DFT results

formula; space group; method; result
ordered Ca3Sb1.5As0.5; P2_1/c; r2SCAN+rVV10; bulk modulus 36 GPa
LuCd2; P6/mmm; r²SCAN; "absorption cross section per particle volume (C_abs/V) for a small sphere immersed in water, 400 to 700 nm 22 μm²/μm³; absorption cross section per particle volume (C_abs/V) for a small sphere immersed in water, 700 to 1350 nm 5.9 μm²/μm³"
Cs4Zn3F10; Cmce; r²SCAN; "mean Bader charge on cesium atoms 0.92 e; mean Bader charge on zinc atoms 1.48 e; mean Bader charge on fluorine atoms -0.81 e"
K2MnSnI6; R-3; r2SCAN+U+rVV10; "electron eff. mass (ab plane) 0.68 m₀; electron mass parallel to the c-axis 0.58 m₀"
Cm2PN4; Pnma; r²SCAN; "unscreened plasma frequency 1.86 eV; root-mean-square Fermi velocity 2.30 ×10⁵ m/s; ρ·λ 34.5 ×10⁻¹⁶ Ω m²; minimum plasma frequency 1.51 eV; ħω_p (max) 2.37 eV; resistivity scaling figure of merit ρλ for the best axis 21.8 ×10⁻¹⁶ Ω m²"
Ta2Se2S; P21/m; r²SCAN; "lightness in the CIE L*a*b* color space 67; redness (a*) -1; b* 0.00; chroma C* 1"
Y2MnPdC; P4/mmm; r²SCAN; "C 2p electron count per atom (filled states) 3.5; carbon 2p band centre (filled states only, Fermi level at zero) -2.71 eV"
Mn3(P2O7)2; P1; r2SCAN+U; "second-order elastic constant C24 3.7 GPa; second-order elastic constant C25 20.4 GPa; second-order elastic constant C26 18.7 GPa; second-order elastic constant C34 -0.2 GPa; second-order elastic constant C35 17.2 GPa; second-order elastic constant C36 4.6 GPa"
BaNiRhCu; R3m; r²SCAN; "interband contribution to ε_2 at 0.5 eV 63; interband contribution to ε_2 at 0.75 eV 22; interband contribution to ε_2 at 1 eV 18; interband contribution to ε_2 at 1.25 eV 20; interband contribution to ε_2 at 1.5 eV 25; interband contribution to ε_2 at 2 eV 18"
KICl2; P2_1/c; r2SCAN+rVV10; "density-of-states mass of conduction electrons 5.1 m₀; CB effective density of states at 300 K 2.9e+20 cm⁻³; gap to the next-higher conduction band 0.00 eV; hole effective mass 16 m₀; hole DOS effective mass 13 m₀; effective valence band density of states (300 K) 1.2e+21 cm⁻³"
TaMoIrPt; Pmmm; r²SCAN; absorptive part ε_2 of the interband dielectric function averaged from 800 to 2500 nm 28
CsTlY2Se4; P-6m2; r2SCAN+rVV10; effective mass of electrons 0.74 m₀
CsVOF3; Pbam; r2SCAN+U; "mean Bader charge on cesium atoms 0.93 e; mean Bader charge on vanadium atoms 2.24 e; mean Bader charge on oxygen atoms -0.89 e; mean Bader charge on fluorine atoms -0.76 e"
Ba5Pt2Ge; I4/mcm; r²SCAN; "maximum ρλ over the transport axes 81.8 ×10⁻¹⁶ Ω m²; degree of spin polarization of the current -19 %"
Pb3MnBr8; C222; r2SCAN+U+rVV10; "valence band edge splitting ΔE_v between spin channels 0.07 eV; energy separation between the spin-up and spin-down conduction band minima 0.00 eV"
riotintoite (Al(SO4)(OH)·3H2O); -; r2SCAN+rVV10; "O 2p electron count per atom (filled states) 5.0; occupied O 2p band center relative to the valence band maximum -3.22 eV"
La2Pd4AuGe3; P-4m2; r²SCAN; maximum ρλ over the transport axes 22.7 ×10⁻¹⁶ Ω m²
CsK3Cu2P2; Pm; r2SCAN+rVV10; volume per atom 27 Å3/atom
BaAg9In2; R-3m; r²SCAN; "unscreened Drude plasma energy 4.36 eV; lowest principal unscreened plasma frequency 4.10 eV; position of the lowest plasmon resonance 8.36 eV; plasmonic figure of merit −ε′/ε″ at 633 nm 1.5; percentage of solar radiation absorbed by an opaque slab 25 %; luminous transmittance T_lum for a 10 nm thin film 37 %"
Ag5Ga4Sn; C2/m; r²SCAN; "shortest Ag–Ga bond length 2.70 Å; shortest Ga–Sn bond length 2.84 Å"
MoB3; R-3m; r²SCAN; "real part of the relative permittivity at 633 nm 13; imaginary permittivity ε″ at 633 nm 15"
Cd3GeBr8; R-3m; r2SCAN+rVV10; formation energy -0.9 eV atom⁻¹
NaAgCeCl6; P-31c; r2SCAN+rVV10; "density-of-states mass of conduction electrons 48 m₀; CB effective density of states at 300 K 8.2e+21 cm⁻³; gap to the next-higher conduction band 0.00 eV; hole effective mass 18 m₀; hole DOS effective mass 18 m₀; effective valence band density of states (300 K) 1.9e+21 cm⁻³"
BaGaTaO5; C2/c; r²SCAN; "shortest Ga–O bond length 1.85 Å; shortest Ta–O bond length 1.96 Å; shortest Ba–O bond length 2.62 Å"